First-principles data

When glassy Hf₁₈.₈Ti₁₀.₃Y₅.₁O₆₅.₈ is calculated with r2SCAN with HSE06's shift (remark: a learned potential made the glass), the calculated Tauc gap is 4.45 eV and the refractive index at 633 nm is 2.144.

We ran r2SCAN with HSE06's shift on amorphous Nb33Al29Ti20Ge18 oxide (remark: a learned potential made the glass) and found that its calculated Tauc gap is 4.25 eV and its refractive index at 633 nm is 2.033.

When glassy Y-doped ZrO₂ (11 cation % Y) is calculated with r2SCAN with HSE06's shift (remark: a learned potential made the glass), the calculated Tauc gap is 5.04 eV and the refractive index at 633 nm is 2.191.

We ran r2SCAN with HSE06's shift on glassy Si₂₄.₆Ba₁₀.₆Zr₃.₉O₄₇.₅N₁₃.₄ (remark: a learned potential made the glass) and found that its calculated Tauc gap is 4.52 eV and its refractive index at 633 nm is 1.759.

When glassy Hf₁₅.₂Y₁₄Al₇.₈O₆₃ is calculated with r2SCAN with HSE06's shift (remark: a learned potential made the glass), the calculated Tauc gap is 5.62 eV and the refractive index at 633 nm is 1.982.

When glassy Al₁₇Si₇.₆Hf₆.₉Ti₄.₇O₆₃.₈ is calculated with r2SCAN with HSE06's shift (remark: a learned potential made the glass), the calculated Tauc gap is 4.42 eV and the refractive index at 633 nm is 1.808.

We ran r2SCAN with HSE06's shift on glassy La₁₇.₄Nb₈.₄Zr₇.₃Hf₁.₇O₆₅.₂ (remark: a learned potential made the glass) and found that its calculated Tauc gap is 4.60 eV and its refractive index at 633 nm is 2.125.

When amorphous Sb23As7Te41S29 is calculated with r2SCAN with HSE06's shift (remark: a learned potential made the glass; this method failed a lab check: Tauc gap, between like materials), the calculated Tauc gap is 0.836 eV.

When amorphous Zr64Y36 oxide is calculated with r2SCAN with HSE06's shift (remark: a learned potential made the glass), the calculated Tauc gap is 5.15 eV and the refractive index at 633 nm is 2.146.

We ran r2SCAN with HSE06's shift on glassy Si-doped Nb₂O₅ (7 cation % Si) (remark: a learned potential made the glass) and found that its calculated Tauc gap is 4.15 eV.

When glassy Ge/Ca-doped SiO₂ (10 cation % Ge and 8 cation % Ca) is calculated with r2SCAN with HSE06's shift (remark: a learned potential made the glass), the calculated Tauc gap is 6.31 eV and the refractive index at 633 nm is 1.502.

We ran r2SCAN with HSE06's shift on glassy La₁₉.₇Zr₁₁.₁Nb₅O₆₄.₂ (remark: a learned potential made the glass) and found that its calculated Tauc gap is 4.72 eV and its refractive index at 633 nm is 2.099.

When glassy Si₄₀.₇O₁₄.₈N₄₄.₄ is calculated with r2SCAN with HSE06's shift (remark: a learned potential made the glass), the calculated Tauc gap is 4.72 eV and the refractive index at 633 nm is 1.912.

We ran r2SCAN with HSE06's shift on glassy gallium-germanium-selenium (18 at.% Ga, 50 at.% Ge and 32 at.% Se) (remark: a learned potential made the glass; this method failed a lab check: Tauc gap, between like materials) and found that its calculated Tauc gap is 0.798 eV.

We ran r2SCAN with HSE06's shift on glassy Ta₁₆.₉Al₁₆.₃O₆₆.₈ (remark: a learned potential made the glass) and found that its calculated Tauc gap is 4.97 eV and its refractive index at 633 nm is 1.907.

When glassy Y/Mg-doped SiO₂ (13 cation % Y and 10 cation % Mg) is calculated with r2SCAN with HSE06's shift (remark: a learned potential made the glass), the calculated Tauc gap is 6.66 eV and the refractive index at 633 nm is 1.566.

When glassy Hf₁₃.₂Y₁₀Si₉.₆Zr₇.₂O₃₀.₆N₂₉.₄ is calculated with r2SCAN with HSE06's shift (remark: a learned potential made the glass), the calculated Tauc gap is 3.55 eV and the refractive index at 633 nm is 2.285.

We ran r2SCAN with HSE06's shift on amorphous Hf51La23Si21Ta5 oxide (remark: a learned potential made the glass) and found that its calculated Tauc gap is 5.57 eV and its refractive index at 633 nm is 1.935.

We ran r2SCAN with HSE06's shift on glassy Si₁₈.₂B₉.₅Al₈.₇O₆₃.₆ (remark: a learned potential made the glass) and found that its calculated Tauc gap is 7.16 eV and its refractive index at 633 nm is 1.509.

When glassy germanium-antimony-tellurium-sulfur (31 at.% Ge, 29 at.% Sb, 15 at.% Te and 25 at.% S) is calculated with r2SCAN with HSE06's shift (remark: a learned potential made the glass; this method failed a lab check: Tauc gap, between like materials), the calculated Tauc gap is 0.417 eV.

We ran r2SCAN with HSE06's shift on glassy Si₂₀P₈.₂Al₄.₆O₆₇.₃ (remark: a learned potential made the glass) and found that its calculated Tauc gap is 7.60 eV and its refractive index at 633 nm is 1.464.

When amorphous Ba39Ge38La23 oxide is calculated with r2SCAN with HSE06's shift (remark: a learned potential made the glass), the calculated Tauc gap is 5.15 eV and the refractive index at 633 nm is 1.856.

When a-Al–Si–Zn–Li–O (14.9 at.% Al, 12 at.% Si, 10.3 at.% Zn, 4.1 at.% Li and 58.7 at.% O) is calculated with r2SCAN with HSE06's shift (remark: a learned potential made the glass), the calculated Tauc gap is 4.69 eV and the refractive index at 633 nm is 1.655.

When glassy Ta/Al-doped HfO₂ (12 cation % Ta and 7 cation % Al) is calculated with r2SCAN with HSE06's shift (remark: a learned potential made the glass), the calculated Tauc gap is 5.07 eV and the refractive index at 633 nm is 2.092.

When amorphous Si91Zr9 oxynitride with 50% N is calculated with r2SCAN with HSE06's shift (remark: a learned potential made the glass), the calculated Tauc gap is 4.05 eV and the refractive index at 633 nm is 1.831.

When a-Al–Zr–Sr–Hf–O (19.3 at.% Al, 9.4 at.% Zr, 8.3 at.% Sr, 2.4 at.% Hf and 60.7 at.% O) is calculated with r2SCAN with HSE06's shift (remark: a learned potential made the glass), the calculated Tauc gap is 5.47 eV and the refractive index at 633 nm is 1.834.

We ran r2SCAN with HSE06's shift on glassy Zr₁₄.₈Hf₁₀Ta₇.₄O₆₇.₉ (remark: a learned potential made the glass) and found that its calculated Tauc gap is 5.03 eV and its refractive index at 633 nm is 2.164.

When amorphous Ge36Sb17Te32S15 is calculated with r2SCAN with HSE06's shift (remark: a learned potential made the glass; this method failed a lab check: Tauc gap, between like materials), the calculated Tauc gap is 0.551 eV.

We ran r2SCAN with HSE06's shift on amorphous Al54Si28B18 oxynitride with 19% N (remark: a learned potential made the glass) and found that its calculated Tauc gap is 5.62 eV and its refractive index at 633 nm is 1.676.

We ran r2SCAN with HSE06's shift on glassy Si₂₂.₂Ba₁₂.₃Al₅.₂O₅₁.₉N₈.₄ (remark: a learned potential made the glass) and found that its calculated Tauc gap is 5.42 eV and its refractive index at 633 nm is 1.696.

When glassy germanium-tellurium-selenium (36 at.% Ge, 37 at.% Te and 27 at.% Se) is calculated with r2SCAN with HSE06's shift (remark: a learned potential made the glass; this method failed a lab check: Tauc gap, between like materials), the calculated Tauc gap is 0.708 eV.

When amorphous Si50Y26Ba24 oxynitride with 14% N is calculated with r2SCAN with HSE06's shift (remark: a learned potential made the glass), the calculated Tauc gap is 5.27 eV and the refractive index at 633 nm is 1.775.